Calculated properties

Q: What does HISS + transition-state theory with r²SCAN prefactors give for interstitial H in amorphous In-Sn-Zn oxide (In:Sn:Zn = 3:1:2) (145-atom sample no. 6) (remark: a learned potential made the glass; the activation energy is too high, to judge by measurements on In-Ga-Zn oxides)?
A: The activation energy E$_a$ for diffusion of the defect with charge +1 between 100 and 400 °C is 1.21 eV and the lg(D$_0$ / cm² s⁻¹), charge state +1, Arrhenius fit over 100–400 °C is -0.9.